DFT results

bare Si(100), with buckled dimers (p(2×2)), reaction Ti(NMe2)4 → Ti(NMe2)3* + NMe2* (dissociative adsorption), 1.18 nm² cell
functional: rev-vdW-DF2//r²SCAN+rVV10
remark: r2SCAN+rVV10 missed its lab check on barriers; a lower path may exist; crowded by its periodic images
activation energy from the adsorbed state: 0.20 eV
ΔE_TS with reactants at infinite separation as reference: -2.86 eV
energy barrier of the reverse step: 0.53 eV

amorphous TiO2 with 4.1 OH per nm², reaction OH* + aniline → NHPh* + H2O, 1.46 nm² cell
functional: optB88-vdW//r²SCAN+rVV10
remark: r2SCAN+rVV10 missed its lab check on barriers; one patch of a glass that a learned potential made
activation barrier from the adsorbed state: 1.11 eV
ΔE‡ relative to the separated reactants: -0.25 eV